Computed values

Task: estimate the DD-PBE0 on HSE06 geometries result for the manganese-indium pair (Mn(Ga)–In(Ga)) in gallium nitride (GaN) (charge +2, spin 1, about C1 symmetry, nucleus: N with 1 Mn at 1.82 Å and 3 Ga at 2.04 Å, 1.82 Å from the atom with the most spin, mean of 2 alike).
Answer: isotropic ¹⁴N hfcc -2.41 MHz, nitrogen-14 anisotropic hyperfine parameter (A∥ − a)/2 -2.05 MHz, ¹⁴N nuclear quadrupole coupling constant 1.18 MHz and integrated spin magnetization in the atom's Voronoi volume -0.039 electrons

Task: estimate the HSE06 result for N on B's site next to a vacancy of B in h-BN (P63/mmc) (at the measured lattice, charge +1, spin 1, about C2v symmetry, nucleus: N with 1 N at 1.36 Å and 2 B at 1.44 to 1.45 Å, 1.36 Å from the atom with the most spin, mean of 2 alike).
Answer: isotropic ¹⁴N hfcc -1.08 MHz, nitrogen-14 anisotropic hyperfine parameter (A∥ − a)/2 2.61 MHz, ¹⁴N nuclear quadrupole coupling constant 3.40 MHz, η_Q 0.05, integrated spin magnetization in the atom's Voronoi volume 0.093 electrons and l = 1 component of the spin population in the atom's PAW sphere 0.048 electrons

Q: What does PBEsol on HSE06 geometries give for sodium substituting for aluminum in aluminum nitride (AlN) (charge +2, spin 1, about C3v symmetry, nucleus: N with 3 Al at 1.91 Å and 1 Na at 2.28 Å, 3.58 Å from the atom with the most spin) (remark: the ground state is unsure; may be spin-contaminated)?
A: The isotropic ¹⁴N hfcc is -5.39 MHz, the nitrogen-14 anisotropic hyperfine parameter (A∥ − a)/2 is -10.8 MHz, the ¹⁴N nuclear quadrupole coupling constant is 4.34 MHz and the integrated spin magnetization in the atom's Voronoi volume is -0.462 electrons.

Q: What does r²SCAN on HSE06 geometries give for osmium substituting for silicon in β-silicon nitride (charge -1, spin 1/2, about Cs symmetry, nucleus: N with 3 Si at 1.72 to 1.75 Å, 4.55 Å from the atom with the most spin, mean of 2 alike) (remark: in a test radical the isotropic part was over 25% off the all-electron value)?
A: The isotropic ¹⁴N hfcc is 4.64 MHz and the nitrogen-14 anisotropic hyperfine parameter (A∥ − a)/2 is 0.53 MHz.